Calculated properties

Mo1 Re1 S6 Ta1 in No. 8, 2D sheet, 1 layer thick
functional: rev-vdW-DF2
E_vac − E_CBM: 4.6 eV

As2 O1 S2 in No. 1
functional: HSE06+D3(BJ)
computed widest band gap in the vicinity of the Fermi level: 1.821 eV
computed energy of the lowest unoccupied state relative to the highest occupied state: 1.821 eV